{"formula": "Mn₃Co₃Ni₂", "sg": "P4mm", "xc": "PBEsol", "remark": "doubtful", "volume per atom [A^3/atom]": 10.4}
{"formula": "ZrSiC₂", "sg": "P6₃mc", "xc": "r2SCAN+rVV10", "CBM effective mass [m₀]": 0.49}
{"formula": "tungsten phosphide", "sg": "P-6m2", "xc": "r2SCAN", "electronic density of states near the Fermi level (within about 0.2 eV) [states/eV per atom]": 0.367, "average Fermi velocity [10⁵ m/s]": 6.937}
{"formula": "CdZnO2", "sg": "Pmc21", "case": "+2% uniaxial strain along [001]", "xc": "PBE", "lattice parameter along the a axis [Å]": 3.410, "cell parameter along the b axis [Å]": 6.002, "unit-cell parameter c [Å]": 5.672, "density [g/cm3]": 6.003, "average nearest-neighbor distance [Å]": 2.056, "distance from oxygen to the closest atom in its first coordination shell [Å]": 1.995}
{"formula": "Mg₃Zn₄O₇", "sg": "Imm2", "case": "[010]–[100] shear strain: +0.75%", "xc": "MACE-MPA-0+D3(BJ) (machine-learned potential)", "strain-induced change in total energy [meV per atom]": 0.044, "shear stress [GPa]": 0.157}
{"formula": "HfTaCSi", "sg": "R3m", "xc": "SevenNet-0 (machine-learned potential)", "bulk modulus B0 [GPa]": 174}
{"formula": "In₂GaAlP₄", "sg": "R3m", "case": "ε_[11-20] = -1.2%, uniaxial", "xc": "PBE", "mean ε_trans [%]": 0.295}
{"formula": "copper iodide", "case": "two-dimensional crystal, in-plane uniaxial ε = +3%, ⊥ shortest lattice translation", "xc": "HSEsol", "ionization energy [eV]": 5.82}
{"formula": "MgGeSb₂", "sg": "Pna2₁", "xc": "HSE06@PBE", "computed smallest valence-to-conduction band gap at the same k-point [eV]": 0.984}
{"formula": "Zr₃Si₃N₈", "sg": "C2", "case": "under 8 GPa", "xc": "PBEsol", "volume per atom [A^3/atom]": 11.2}
{"formula": "Ga₇P₄As₂Sb", "sg": "R3m", "xc": "PBE", "computed Eg [eV]": 0.00}
{"formula": "germanium monoselenide", "case": "two-dimensional crystal, uniaxial strain of +2.25% parallel to the shortest primitive vector, no Poisson relaxation", "xc": "LDA", "CBM depth below vacuum [eV]": 3.70}